Simulation summary

The Al-P pair (Al on Ru's site and P on Ru's site) in Ru (space group P63/mmc) (96-site supercell, 3.81 Å apart, on lattice sites 3.79 Å apart, sharing 4 host neighbours) was studied in r²SCAN, where its shortest phosphorus-ruthenium distance equals 2.62 Å and its off-centre shift of phosphorus relative to its lattice site equals 0.01 Å.